scalar-relativistic ωB97M-V gives the isolated neutral Sr–Mo diatomic system (lowest electronic state found, relative to the separate atoms) (remark: not checked against measurements) an interaction energy (0.8 Å apart) of 492.7 eV, an interaction energy (0.9 Å apart) of 312.2 eV, an interaction energy (1 Å apart) of 199.3 eV, an interaction energy (1.1 Å apart) of 127.9 eV, an interaction energy (1.2 Å apart) of 82.97 eV and an interaction energy (1.3 Å apart) of 54.33 eV.

scalar-relativistic Hartree-Fock gives the isolated neutral B–Zn diatomic system (lowest electronic state found, relative to the separate atoms) (remark: not checked against measurements) an interaction energy (1.4 Å apart) of 5.431 eV, an interaction energy (1.5 Å apart) of 3.568 eV, an interaction energy (1.6 Å apart) of 2.345 eV, an interaction energy (1.8 Å apart) of 0.814 eV and an interaction energy (2 Å apart) of 0.131 eV.

scalar-relativistic PBE0 predicts that the isolated neutral Si–Ti diatomic system (lowest electronic state found, relative to the separate atoms) (remark: not checked against measurements) has an interaction energy (0.45 Å apart) of 921.9 eV, an interaction energy (0.5 Å apart) of 684.6 eV, an interaction energy (0.6 Å apart) of 408.6 eV, an interaction energy (0.7 Å apart) of 265.0 eV, an interaction energy (0.8 Å apart) of 175.6 eV and an interaction energy (0.9 Å apart) of 112.5 eV.

scalar-relativistic LDA predicts that an isolated pair of neutral V and Re atoms (lowest electronic state found, relative to the separate atoms) (remark: not checked against measurements; lacks spin-orbit coupling, which matters here) has an interaction energy (1 Å apart) of 118.3 eV, an interaction energy (1.1 Å apart) of 66.25 eV, an interaction energy (1.2 Å apart) of 34.93 eV, an interaction energy (1.3 Å apart) of 16.08 eV, an interaction energy (1.4 Å apart) of 5.013 eV and an interaction energy (1.5 Å apart) of -1.215 eV.

scalar-relativistic r2SCAN predicts that an isolated pair of neutral Na and Lu atoms (lowest electronic state found, relative to the separate atoms) (remark: not checked against measurements) has an interaction energy (0.25 Å apart) of 7471.7 eV, an interaction energy (0.3 Å apart) of 4796.1 eV, an interaction energy (0.35 Å apart) of 3171.4 eV, an interaction energy (0.4 Å apart) of 2183.1 eV, an interaction energy (0.45 Å apart) of 1554.3 eV and an interaction energy (0.5 Å apart) of 1130.8 eV.

scalar-relativistic LDA predicts that the isolated neutral Xe–Re diatomic system (lowest electronic state found, relative to the separate atoms) (remark: not checked against measurements) has an interaction energy (0.9 Å apart) of 501.8 eV, an interaction energy (1 Å apart) of 320.6 eV and an interaction energy (1.1 Å apart) of 208.2 eV.

scalar-relativistic PBE0 predicts that the isolated neutral Ge–Cd diatomic system (lowest electronic state found, relative to the separate atoms) (remark: not checked against measurements) has an interaction energy (0.8 Å apart) of 444.5 eV, an interaction energy (0.9 Å apart) of 281.0 eV, an interaction energy (1 Å apart) of 175.4 eV, an interaction energy (1.1 Å apart) of 109.4 eV, an interaction energy (1.2 Å apart) of 68.87 eV and an interaction energy (1.3 Å apart) of 43.96 eV.

scalar-relativistic ωB97M-V predicts that the isolated neutral Re–Pt diatomic system (lowest electronic state found, relative to the separate atoms) (remark: not checked against measurements; lacks spin-orbit coupling, which matters here) has an interaction energy (1.8 Å apart) of 3.724 eV, an interaction energy (2 Å apart) of -0.886 eV and an interaction energy (2.2 Å apart) of -2.305 eV.